Calculated properties

Formula; Case; Functional; Remark; Intensity-weighted harmonic frequency ΣI_iω_i/ΣI_i [cm-1]
α-cristobalite SiO2(101) with 4.9 single silanols per nm²; "band of the bend of OH bonded to Si (mixed with the Si-O stretch of OH bonded to Si; 2 modes per cell) at the reacting site before the step O-SiMe3* + GaMe3 → O-GaMe2* + SiMe4 (earlier: SiMe3(NMe2) binds at O-H and loses NMe2 as HNMe2), 1.6 nm² cell"; DFT-PBEsol; such values missed their lab check in r2SCAN+rVV10; 885